Relaxed structures from a DFT study of Hf on Si's site near the interface of orthorhombic Hf0.5Zr0.5O2(100) on amorphous SiO2

They can include metastable forms and reference structures, such as a clean host or a free molecule. Learned potentials proposed many of the starting structures, and made any amorphous part.

A periodic cell (Hf26O174Si36Zr25), relaxed in r2SCAN:
261
Lattice="11.3069 0 0 0.0483 11.343 0 0 0 25.8547" pbc="T T T"
O 11.152 10.353 0.011
O 6.679 1.025 0.137
O 0.329 6.814 0.194
O 9.235 1.9 0.3
O 7.094 8.738 0.314
O 2.745 5.961 0.395
O 4.787 4.098 0.453
O 2.396 11.12 0.453
Hf 0.991 4.973 0.937
Zr 2.403 1.925 0.956
Zr 9.046 4.122 0.953
Zr 11.329 8.643 1.084
Hf 3.433 9.509 1.218
Zr 4.602 5.839 1.324
Zr 6.814 10.666 1.267
Hf 10.449 0.656 1.433
Hf 5.87 2.774 1.391
Hf 8.227 7.396 1.405
O 8.77 10.737 1.703
O 4.222 1.589 1.808
O 10.849 3.647 1.829
O 6.553 6.225 1.856
O 1.797 8.492 2.011
O 7.676 3.33 2.446
O 5.319 10.137 2.448
O 0.93 1.129 2.476
O 2 3.49 2.459
O 9.953 7.942 2.51
O 8.87 5.63 2.577
O 4.168 7.968 2.596
O 6.481 1.04 2.736
O 11.029 10.266 2.652
O 3.338 5.64 2.842
O 0.705 6.097 2.908
O 5.293 3.982 3.046
O 7.488 8.682 2.968
O 2.995 10.716 3.019
O 9.765 1.603 3.131
Zr 0.252 2.872 3.627
Zr 2.436 7.346 3.636
Zr 4.625 0.541 3.652
Zr 7.038 5.12 3.662
Zr 9.278 9.706 3.692
Hf 7.941 1.82 4.027
Hf 10.309 6.316 3.996
Hf 5.647 8.595 3.96
Hf 1.221 10.899 3.988
Hf 3.414 4.081 4.082
O 3.466 1.981 4.469
O 10.31 4.251 4.509
O 5.814 6.544 4.474
O 1.236 8.811 4.537
O 8.072 11.095 4.513
O 0.488 1.295 5.043
O 9.561 8.104 5.033
O 5.045 10.339 5.04
O 7.282 3.567 5.079
O 2.712 5.829 5.2
O 8.461 5.841 5.211
O 3.926 8.088 5.236
O 6.153 1.298 5.324
O 1.663 3.557 5.257
O 10.701 10.398 5.257
O 4.676 4.262 5.743
O 0.155 6.518 5.718
O 6.942 8.812 5.677
O 2.457 11.085 5.713
O 9.146 2.02 5.77
Zr 2.295 1.8 6.306
Zr 9.099 4.098 6.301
Zr 4.558 6.36 6.3
Zr 0.068 8.636 6.27
Zr 6.846 10.887 6.288
Hf 10.353 0.64 6.614
Hf 8.114 7.428 6.584
Hf 3.636 9.686 6.613
Hf 5.859 2.883 6.68
Hf 1.351 5.144 6.686
O 6.425 6.226 7.106
O 1.925 8.552 7.135
O 4.132 1.741 7.191
O 10.936 3.969 7.173
O 8.673 10.831 7.164
O 0.814 1.128 7.61
O 9.877 7.957 7.64
O 7.624 3.437 7.735
O 3.151 5.652 7.737
O 5.395 10.24 7.665
O 8.775 5.695 7.843
O 11.031 10.218 7.82
O 4.279 7.985 7.852
O 6.527 1.163 7.976
O 1.982 3.395 7.956
O 7.504 8.565 8.325
O 9.759 1.745 8.433
O 5.236 3.945 8.436
O 0.744 6.276 8.354
O 3.056 10.823 8.372
Zr 6.935 5.23 8.923
Zr 2.508 7.44 8.893
Zr 9.21 9.743 8.886
Zr 4.744 0.648 8.971
Zr 0.167 2.889 8.967
Hf 1.208 10.833 9.145
Hf 10.198 6.435 9.186
Hf 5.697 8.715 9.293
Hf 7.928 1.937 9.357
Hf 3.415 4.054 9.363
O 1.199 8.774 9.645
O 5.679 6.618 9.68
O 10.302 4.367 9.83
O 3.524 1.975 9.998
O 8.27 11.281 9.966
O 0.625 1.217 10.12
O 9.603 8.167 10.238
O 2.71 5.836 10.281
O 5.145 10.471 10.269
O 7.297 3.713 10.424
O 8.403 5.993 10.405
O 10.705 10.389 10.359
O 3.886 8.218 10.54
O 6.183 1.465 10.635
O 1.593 3.551 10.647
O 7.019 8.959 10.942
O 11.301 6.554 11.031
O 9.163 2.215 11.147
O 4.659 4.314 11.057
O 2.249 10.839 11.121
Zr 0.148 8.678 11.449
Zr 2.177 1.555 11.527
Zr 9.039 4.293 11.504
Zr 4.447 6.419 11.461
Hf 10.005 0.423 11.667
Zr 6.751 10.969 11.689
Hf 8.246 7.58 11.844
Hf 1.223 5.273 11.871
Hf 5.9 3.051 12.112
O 6.388 6.41 12.154
O 1.846 8.235 12.287
Hf 3.363 9.53 12.312
O 0.269 1.486 12.614
O 10.852 3.994 12.55
O 8.483 11.112 12.595
O 3.008 5.803 12.852
O 9.902 8.209 12.892
O 11.016 10.346 12.938
O 3.475 0.964 12.971
O 8.775 5.83 12.996
O 6.089 1.274 13.149
O 5.189 10.383 13.103
O 7.44 3.828 13.229
O 4.615 7.768 13.185
O 1.886 3.271 13.288
Si 0.273 2.865 13.434
O 7.299 8.317 13.54
O 4.524 3.415 13.573
Si 6.109 7.272 13.571
Si 4.803 0.496 13.795
O 0.797 5.859 13.797
Si 10.375 9.305 14.017
Si 7.799 5.174 14.14
O 2.721 9.867 14.182
Si 2.281 6.115 14.34
Si 3.16 3.502 14.394
O 6.48 6.048 14.614
O 0.334 8.72 14.818
O 11.043 2.619 14.89
O 9.259 9.668 15.125
O 2.887 4.874 15.195
O 2.566 7.434 15.196
Si 1.905 8.917 15.184
O 4.76 0.646 15.423
O 2.869 2.336 15.481
O 8.686 4.977 15.468
O 0.428 0.25 16.066
Si 11.106 1.719 16.231
Si 4.116 1.822 16.369
O 9.495 7.371 16.389
O 5.105 3.121 16.495
Si 9.24 8.969 16.6
O 9.562 1.517 16.663
Si 9.432 5.779 16.672
O 1.834 9.49 16.716
O 10.837 5.014 16.953
Si 0.605 10.42 17.206
O 0.595 2.622 17.309
O 7.545 3.052 17.314
O 7.81 9.247 17.356
O 10.496 9.624 17.417
Si 6.079 3.577 17.704
O 3.677 1.443 17.889
Si 8.752 2.176 17.893
O 6.136 5.166 18.032
Si 11.136 3.844 18.052
O 8.695 5.573 18.078
O 0.956 11.145 18.609
O 9.8 3.141 18.686
O 8.126 0.986 18.77
Si 7.089 8.97 18.809
Si 7.355 5.836 18.903
O 5.58 2.802 19.031
O 7.296 7.414 19.103
O 5.483 9.18 19.111
O 0.77 4.423 19.198
Si 4.269 1.911 19.346
O 1.317 6.994 19.769
O 7.83 9.937 19.873
Si 8.488 0.033 20.017
O 4.722 0.588 20.127
Si 0.37 10.928 20.1
O 10.108 11.17 20.104
O 7.48 5.108 20.328
Si 1.161 5.476 20.323
O 3.338 2.728 20.409
O 3.205 8.672 20.547
O 0.676 9.419 20.532
Si 4.817 8.868 20.581
Si 1.677 8.205 20.793
O 2.576 5.115 20.987
O 0.963 0.615 21.15
O 5.093 4.482 21.185
O 5.548 7.57 21.204
O 8.007 0.793 21.336
Si 3.6 3.977 21.454
O 0.042 5.506 21.503
Si 6.629 4.659 21.62
Si 4.699 0.225 21.708
O 5.138 10.013 21.689
O 7.259 3.269 22.13
O 3.258 0.439 22.348
O 1.299 7.695 22.319
Si 7.247 1.689 22.407
O 5.732 1.146 22.54
Si 1.703 0.761 22.565
Si 5.625 7.081 22.75
O 6.644 5.81 22.766
Si 0.392 6.37 22.827
O 1.437 2.246 23.144
O 3.476 3.712 23.056
O 4.136 6.766 23.237
O 10.334 6.71 23.629
O 6.213 8.254 23.735
O 1.236 11.03 23.679
O 8.068 1.473 23.787
O 1.44 5.72 23.839
Si 2.546 2.932 24.145
Hf 2.742 7.055 24.604
O 3.323 1.789 24.968
Si 10.118 6.456 25.234
Si 5.76 8.604 25.235
Si 7.861 1.907 25.298
Si 1.121 11.188 25.269
O 2.313 8.797 25.398
O 1.861 3.608 25.508
O 10.601 4.811 25.547
O 7.348 3.401 25.672
O 5.073 10.007 25.689
O 0.538 1.311 25.786
O 8.574 5.913 25.805
O 4.717 7.477 25.783
O 9.635 8.007 25.819

A periodic cell (Hf26O174Si36Zr25), relaxed in r2SCAN:
261
Lattice="11.3069 0 0 0.0483 11.343 0 0 0 25.8547" pbc="T T T"
O 4.467 7.826 0.03
O 6.746 1.058 0.149
O 0.373 6.807 0.122
O 11.055 10.324 0.052
O 9.307 1.914 0.262
O 2.727 5.995 0.282
O 7.036 8.729 0.346
O 2.517 11.002 0.439
O 4.831 4.186 0.486
Zr 2.403 1.831 0.886
Hf 1.014 4.948 0.926
Zr 9.056 4.124 0.958
Zr 0.064 8.624 1.077
Zr 4.567 5.969 1.238
Zr 6.875 10.722 1.289
Hf 10.543 0.625 1.351
Hf 5.871 2.797 1.379
Hf 8.222 7.398 1.408
Hf 3.616 9.6 1.411
O 8.815 10.723 1.702
O 4.255 1.56 1.798
O 10.87 3.657 1.824
O 6.521 6.242 1.843
O 1.945 8.468 1.884
O 7.693 3.332 2.431
O 2.016 3.469 2.44
O 0.971 1.108 2.481
O 9.968 7.931 2.51
O 5.377 10.143 2.498
O 8.856 5.638 2.58
O 11.091 10.241 2.648
O 6.533 1.042 2.733
O 4.232 7.957 2.689
O 3.365 5.627 2.76
O 0.729 6.134 2.874
O 7.526 8.672 2.997
O 9.806 1.595 3.107
O 5.326 3.893 3.107
O 3.055 10.722 3.089
Zr 0.271 2.862 3.61
Zr 2.456 7.342 3.633
Zr 4.694 0.594 3.69
Zr 7.031 5.11 3.658
Zr 9.321 9.713 3.676
Hf 8.006 1.824 4.01
Hf 3.434 4.075 4.04
Hf 10.319 6.327 3.985
Hf 5.708 8.595 4.019
Hf 1.237 10.919 4.003
O 3.479 1.983 4.476
O 10.34 4.26 4.497
O 5.849 6.541 4.5
O 1.267 8.804 4.495
O 8.104 11.097 4.516
O 9.59 8.113 5.035
O 0.509 1.305 5.05
O 7.324 3.573 5.076
O 5.076 10.36 5.064
O 1.688 3.564 5.249
O 2.748 5.829 5.152
O 8.489 5.85 5.213
O 6.175 1.315 5.314
O 3.961 8.093 5.275
O 10.742 10.402 5.254
O 4.689 4.265 5.741
O 0.191 6.529 5.695
O 6.974 8.825 5.712
O 2.464 11.086 5.738
O 9.178 2.026 5.768
Zr 2.315 1.813 6.311
Zr 9.122 4.108 6.294
Zr 4.581 6.357 6.307
Zr 0.094 8.64 6.263
Zr 6.874 10.911 6.299
Hf 10.38 0.647 6.62
Hf 8.149 7.43 6.593
Hf 3.664 9.697 6.625
Hf 5.88 2.901 6.675
Hf 1.372 5.148 6.666
O 6.448 6.239 7.115
O 1.942 8.56 7.13
O 4.159 1.746 7.19
O 10.962 3.981 7.166
O 8.701 10.84 7.17
O 0.835 1.14 7.615
O 9.91 7.966 7.639
O 7.645 3.452 7.734
O 3.159 5.665 7.719
O 5.427 10.249 7.678
O 8.799 5.706 7.847
O 11.054 10.226 7.823
O 4.293 7.997 7.873
O 6.554 1.174 7.972
O 2.006 3.403 7.951
O 0.76 6.28 8.345
O 7.534 8.566 8.342
O 9.779 1.76 8.432
O 5.253 3.962 8.432
O 3.08 10.83 8.386
Zr 6.955 5.243 8.926
Zr 2.518 7.452 8.893
Zr 9.232 9.752 8.892
Zr 4.768 0.659 8.975
Zr 0.186 2.904 8.966
Hf 1.229 10.842 9.15
Hf 10.223 6.444 9.191
Hf 5.717 8.726 9.299
Hf 7.949 1.951 9.36
Hf 3.433 4.064 9.36
O 5.698 6.627 9.686
O 1.213 8.783 9.652
O 10.314 4.378 9.83
O 3.544 1.988 9.999
O 8.296 11.295 9.973
O 0.645 1.23 10.116
O 9.62 8.177 10.244
O 2.728 5.847 10.274
O 5.164 10.483 10.275
O 7.309 3.725 10.427
O 8.419 6.004 10.413
O 10.725 10.402 10.367
O 3.899 8.232 10.549
O 6.2 1.476 10.633
O 1.61 3.564 10.641
O 11.321 6.568 11.031
O 7.035 8.974 10.953
O 4.669 4.326 11.057
O 2.264 10.85 11.129
O 9.175 2.23 11.153
Zr 2.192 1.567 11.525
Zr 9.048 4.307 11.512
Zr 4.459 6.435 11.46
Zr 0.157 8.692 11.46
Hf 10.009 0.434 11.671
Zr 6.758 10.983 11.698
Hf 1.24 5.285 11.869
Hf 8.254 7.59 11.851
Hf 5.908 3.066 12.112
O 6.395 6.428 12.158
O 1.853 8.251 12.3
Hf 3.372 9.541 12.33
O 10.868 4.012 12.536
O 0.284 1.498 12.606
O 8.488 11.132 12.605
O 3.019 5.826 12.853
O 9.905 8.22 12.898
O 3.483 0.983 12.978
O 8.779 5.84 13.015
O 11.007 10.361 12.954
O 6.098 1.292 13.149
O 5.195 10.404 13.119
O 7.44 3.843 13.235
O 4.619 7.79 13.188
O 1.895 3.292 13.283
Si 0.283 2.88 13.42
O 7.305 8.331 13.547
O 4.531 3.432 13.577
Si 6.112 7.292 13.575
Si 4.812 0.521 13.804
O 0.805 5.876 13.791
Si 10.361 9.317 14.03
Si 7.789 5.189 14.152
O 2.715 9.885 14.195
Si 2.284 6.138 14.34
Si 3.166 3.524 14.393
O 6.466 6.064 14.616
O 0.321 8.733 14.831
O 11.027 2.642 14.865
O 9.235 9.666 15.136
O 2.892 4.897 15.193
O 2.556 7.456 15.206
Si 1.891 8.939 15.196
O 4.774 0.688 15.43
O 2.864 2.358 15.479
O 8.643 4.997 15.503
O 0.369 0.258 16.039
Si 11.063 1.735 16.201
Si 4.109 1.856 16.376
O 9.448 7.383 16.426
O 5.072 3.174 16.522
O 9.511 1.563 16.612
Si 9.201 8.983 16.621
Si 9.38 5.794 16.717
O 1.804 9.524 16.724
O 10.787 5.026 16.972
Si 0.562 10.448 17.198
O 0.557 2.627 17.284
O 7.511 3.103 17.319
O 7.775 9.262 17.39
O 10.461 9.642 17.425
Si 6.05 3.62 17.734
O 3.668 1.454 17.888
Si 8.71 2.196 17.862
Si 11.101 3.837 18.042
O 6.11 5.201 18.102
O 8.659 5.597 18.138
O 0.892 11.208 18.587
O 8.079 0.985 18.702
O 9.768 3.13 18.678
Si 7.045 9.002 18.845
O 5.561 2.817 19.048
Si 7.326 5.874 18.978
O 5.43 9.178 19.134
O 0.751 4.408 19.179
O 7.276 7.455 19.177
Si 4.244 1.929 19.349
O 1.254 7.004 19.723
O 7.757 10.001 19.901
Si 8.428 0.097 20
O 4.7 0.617 20.144
Si 0.308 10.973 20.078
O 10.047 11.235 20.107
Si 1.099 5.489 20.287
O 3.286 2.754 20.381
O 7.428 5.183 20.428
O 0.578 9.439 20.45
O 3.108 8.715 20.524
Si 4.723 8.885 20.588
Si 1.578 8.233 20.74
O 2.498 5.14 20.989
O 0.934 0.629 21.132
O 5.012 4.532 21.145
O 7.948 0.934 21.272
O 5.391 7.572 21.256
Si 3.531 3.999 21.43
O 11.252 5.519 21.438
Si 4.657 0.246 21.723
Si 6.516 4.719 21.677
O 5.058 10.023 21.698
O 7.132 3.332 22.213
O 1.162 7.727 22.258
O 3.22 0.485 22.35
Si 7.196 1.741 22.418
Si 1.649 0.757 22.567
O 5.711 1.127 22.57
Si 0.287 6.381 22.76
Si 5.444 7.137 22.818
O 6.431 5.841 22.854
O 3.432 3.731 23.031
O 1.405 2.242 23.155
O 3.949 6.927 23.359
O 10.252 6.688 23.608
O 1.189 10.99 23.615
O 8.07 1.501 23.762
O 1.372 5.756 23.756
O 6.088 8.298 23.789
Si 2.538 2.92 24.127
Hf 2.444 7.204 24.608
O 3.384 1.821 24.943
Si 10.106 6.446 25.225
O 1.692 9.023 25.153
Si 1.231 10.765 25.225
Si 7.916 1.93 25.283
Si 5.691 8.747 25.273
O 1.837 3.575 25.495
O 10.61 4.819 25.552
O 7.385 3.416 25.663
O 5.148 10.204 25.738
O 0.682 1.083 25.764
O 8.567 5.905 25.809
O 9.648 7.981 25.838

A periodic cell (Hf26O174Si36Zr25, charge +1, net moment 1 μB), relaxed in r2SCAN:
261
Lattice="11.3069 0 0 0.0483 11.343 0 0 0 25.8547" pbc="T T T"
O 8.582 5.818 0.009
O 4.509 7.838 0.004
O 6.73 1.061 0.146
O 2.745 6.075 0.144
O 11.034 10.209 0.067
O 9.294 1.886 0.3
O 0.109 6.405 0.332
O 7.063 8.738 0.361
O 2.506 10.871 0.37
O 4.812 4.22 0.454
Zr 2.357 1.74 0.877
Zr 9.083 4.056 1.042
Zr 0.058 8.474 1.062
Zr 4.573 6.002 1.207
Hf 10.517 0.529 1.329
Hf 5.834 2.804 1.339
Hf 1.398 5.01 1.277
Zr 6.851 10.734 1.285
Hf 8.217 7.385 1.423
Hf 3.624 9.54 1.404
O 10.959 3.834 1.733
O 8.788 10.694 1.718
O 4.224 1.547 1.789
O 6.511 6.244 1.816
O 1.948 8.392 1.86
O 7.639 3.32 2.425
O 0.908 1.055 2.46
O 2.009 3.339 2.524
O 3.121 5.534 2.55
O 9.955 7.88 2.515
O 5.367 10.092 2.496
O 8.819 5.614 2.614
O 11.075 10.168 2.64
O 6.493 1.033 2.732
O 4.234 7.86 2.686
O 9.781 1.663 3.039
O 0.735 6.169 2.999
O 7.529 8.611 3.019
O 5.266 3.972 3.051
O 3.031 10.689 3.053
Zr 0.211 2.822 3.608
Zr 4.668 0.565 3.687
Zr 7.011 5.098 3.663
Zr 2.445 7.355 3.688
Zr 9.309 9.675 3.684
Hf 7.976 1.805 4.011
Hf 3.432 4.046 4.038
Hf 10.277 6.312 4.021
Hf 5.705 8.57 4.028
Hf 1.213 10.89 3.996
O 3.504 1.985 4.487
O 10.323 4.237 4.485
O 5.82 6.515 4.493
O 1.267 8.797 4.494
O 8.107 11.085 4.499
O 0.492 1.287 5.03
O 9.579 8.088 5.048
O 7.3 3.55 5.057
O 2.782 5.796 5.087
O 5.066 10.338 5.058
O 8.473 5.823 5.234
O 10.737 10.38 5.25
O 6.171 1.289 5.313
O 1.673 3.543 5.252
O 3.947 8.079 5.274
O 9.171 2.004 5.742
O 4.682 4.239 5.731
O 0.192 6.518 5.711
O 6.963 8.801 5.706
O 2.465 11.078 5.709
Zr 2.303 1.798 6.316
Zr 9.101 4.08 6.312
Zr 4.578 6.336 6.319
Zr 0.078 8.623 6.289
Zr 6.862 10.89 6.305
Hf 10.361 0.626 6.627
Hf 8.134 7.41 6.616
Hf 3.651 9.688 6.633
Hf 5.858 2.874 6.682
Hf 1.355 5.122 6.662
O 6.437 6.218 7.113
O 1.931 8.549 7.123
O 4.143 1.726 7.193
O 10.948 3.968 7.159
O 8.69 10.816 7.162
O 0.823 1.118 7.605
O 9.902 7.943 7.645
O 7.628 3.428 7.724
O 3.137 5.651 7.689
O 5.418 10.23 7.677
O 11.039 10.209 7.825
O 8.784 5.683 7.856
O 4.282 7.977 7.867
O 6.54 1.153 7.972
O 1.991 3.384 7.953
O 0.751 6.253 8.346
O 7.521 8.546 8.338
O 9.764 1.746 8.415
O 5.237 3.945 8.426
O 3.067 10.815 8.377
Zr 6.945 5.218 8.94
Zr 2.508 7.427 8.897
Zr 9.217 9.731 8.906
Zr 4.76 0.636 8.987
Zr 0.177 2.883 8.973
Hf 10.217 6.417 9.201
Hf 1.219 10.821 9.157
Hf 5.703 8.703 9.308
Hf 7.939 1.925 9.368
Hf 3.423 4.031 9.374
O 1.203 8.761 9.643
O 5.691 6.606 9.681
O 10.307 4.354 9.83
O 3.533 1.964 10.001
O 8.282 11.273 9.962
O 0.629 1.21 10.116
O 9.612 8.154 10.243
O 2.724 5.82 10.266
O 5.148 10.46 10.28
O 7.303 3.7 10.422
O 8.412 5.98 10.418
O 10.715 10.38 10.367
O 3.891 8.205 10.541
O 6.191 1.451 10.639
O 1.602 3.539 10.646
O 7.031 8.955 10.944
O 11.315 6.545 11.032
O 9.173 2.205 11.145
O 4.666 4.301 11.056
O 2.251 10.83 11.124
Zr 2.182 1.542 11.538
Zr 9.039 4.284 11.52
Zr 4.45 6.411 11.463
Zr 0.152 8.669 11.462
Hf 10.013 0.414 11.678
Zr 6.748 10.957 11.71
Hf 1.231 5.262 11.88
Hf 8.25 7.571 11.856
Hf 5.898 3.041 12.129
O 6.387 6.414 12.154
O 1.851 8.226 12.29
Hf 3.366 9.521 12.336
O 10.86 3.989 12.543
O 0.278 1.48 12.613
O 8.484 11.11 12.597
O 3.013 5.802 12.853
O 9.904 8.202 12.899
O 11.014 10.338 12.948
O 3.477 0.953 12.979
O 8.772 5.822 13.011
O 5.191 10.379 13.124
O 6.088 1.267 13.161
O 7.437 3.825 13.233
O 4.611 7.772 13.182
O 1.889 3.269 13.29
Si 0.277 2.86 13.435
O 7.297 8.317 13.541
O 4.521 3.408 13.578
Si 6.104 7.276 13.574
Si 4.802 0.493 13.818
O 0.802 5.855 13.795
Si 10.369 9.299 14.03
Si 7.786 5.173 14.154
O 2.711 9.864 14.193
Si 2.283 6.117 14.346
Si 3.16 3.5 14.404
O 6.461 6.047 14.611
O 0.326 8.711 14.829
O 11.027 2.62 14.88
O 9.249 9.67 15.13
O 2.89 4.876 15.197
O 2.56 7.436 15.206
Si 1.893 8.918 15.203
O 4.753 0.652 15.442
O 2.861 2.335 15.489
O 8.649 4.982 15.496
O 0.395 0.256 16.071
Si 11.079 1.729 16.229
Si 4.102 1.827 16.392
O 9.45 7.382 16.409
O 5.087 3.128 16.516
Si 9.215 8.984 16.613
O 9.531 1.553 16.651
Si 9.388 5.792 16.702
O 1.813 9.504 16.728
O 10.798 5.03 16.962
Si 0.58 10.433 17.217
O 0.575 2.636 17.298
O 7.517 3.075 17.354
O 7.791 9.283 17.37
O 10.475 9.631 17.429
Si 6.049 3.599 17.731
O 3.656 1.457 17.912
Si 8.733 2.193 17.9
Si 11.116 3.853 18.045
O 6.101 5.191 18.047
O 8.661 5.592 18.117
O 0.922 11.169 18.616
O 9.789 3.148 18.695
O 8.12 0.984 18.758
Si 7.076 9.011 18.826
Si 7.31 5.868 18.926
O 5.535 2.842 19.065
O 7.246 7.448 19.108
O 5.474 9.252 19.14
O 0.771 4.447 19.17
Si 4.225 1.947 19.374
O 1.323 7.038 19.731
O 7.837 9.955 19.898
Si 8.472 0.066 20.032
Si 0.352 10.969 20.117
O 4.675 0.638 20.181
O 10.093 11.229 20.161
Si 1.122 5.523 20.28
O 3.277 2.773 20.419
O 7.4 5.167 20.37
O 0.638 9.445 20.535
O 3.188 8.731 20.552
Si 4.799 8.94 20.6
Si 1.663 8.248 20.758
O 2.493 5.154 21.025
O 0.986 0.642 21.153
O 5.014 4.522 21.246
O 5.515 7.633 21.235
O 7.949 0.857 21.317
O 11.241 5.595 21.402
Si 3.517 4.007 21.481
Si 6.556 4.704 21.66
O 5.1 10.064 21.735
Si 4.666 0.283 21.763
O 7.204 3.324 22.173
O 1.292 7.701 22.293
O 3.24 0.503 22.427
Si 7.225 1.738 22.423
Si 1.659 0.742 22.611
O 5.717 1.185 22.593
Si 0.276 6.415 22.743
O 6.557 5.858 22.816
Si 5.575 7.151 22.776
O 3.353 3.754 23.083
O 1.362 2.204 23.241
O 4.068 6.892 23.273
O 10.276 6.823 23.595
O 1.201 10.908 23.601
O 8.089 1.508 23.777
O 1.298 5.736 23.776
O 6.163 8.303 23.79
Si 2.472 2.946 24.191
Hf 2.504 7.187 24.396
O 3.348 1.84 24.982
O 10.085 4.609 24.993
O 1.571 8.853 25.117
Si 10.05 6.386 25.169
Si 1.185 10.646 25.201
Si 7.915 1.936 25.293
Si 5.738 8.758 25.262
O 1.788 3.585 25.594
O 0.652 0.971 25.75
O 7.367 3.405 25.694
O 5.174 10.207 25.732
O 9.63 7.927 25.807
